Benchmark for A15 W3Si (Pm-3n)

Lattice constant a. Calculations give 4.913 Å with r2SCAN and 4.899 Å with PBEsol. In the lab it is 4.91 Å (A15).

Band gap. Calculations give 0.00 eV with r2SCAN-L, 0.00 eV with r2SCAN, 0.00 eV with vdW-DF3-opt1, 0.00 eV with r2SCAN+D3(BJ)-ATM+SOC, 0.00 eV with AM05, 0.00 eV with rev-vdW-DF2, 0.00 eV with PBEsol, 0.00 eV with WC, 0.00 eV with PBEsol+SOC, 0.00 eV with HSE06, 0.00 eV with MS2, 0.00 eV with LDA, 0.00 eV with MS-PBEl and 0.00 eV with PBE. Experiment gives 0 eV (A15, a metal, no gap).

Superconducting temperature. Calculations give 0.86 K with PBEsol+SOC, 0.96 K with PBEsol+SOC, by McMillan's formula, 0.9 K with r2SCAN, 0.97 K with PBEsol+SOC, by Allen and Dynes formula, 1 K with r2SCAN, by Allen and Dynes formula and 1 K with r2SCAN, by McMillan's formula. In the lab it is 1.2 K (A15).

Resistivity at 300 K. Calculations give 16 μΩ cm with PBEsol+SOC and 14 μΩ cm with r2SCAN. In the lab it is 93 μΩ cm (293 K).

Density. Calculations give 15.93 g/cm³ with PBE, 16.22 g/cm³ with r2SCAN and 16.32 g/cm³ with PBEsol. Experiment gives 16.2 g/cm³ (X-ray).